Simulation summary

r²SCAN gives ZrCuSiAs-type LaZnAsO (P4/nmm) a B/G ratio of 1.80, a longitudinal sound velocity vL of 4.51 km/s, a sound velocity vT (shear mode) of 2.55 km/s, a vm of 2.84 km/s, a TD of 316 K and a minimum phonon thermal conductivity of 0.75 W m⁻¹ K⁻¹. r²SCAN predicts that Zr2Pd3Au2 (C2/m) has an interband ε2 at 0.5 eV of 26, an interband ε2 at 0.75 eV of 24, an interband ε2 at 1 eV of 20, an interband ε2 at 1.25 eV of 21, an interband ε2 at 1.5 eV of 21 and an interband ε2 at 2 eV of 21.